| Compound | Symmetry | Theory | net spin moment [μ_B/atom] |
|---|---|---|---|
| KNiCoF6 | P4mm, tetragonal | r2SCAN+U | 0.00 |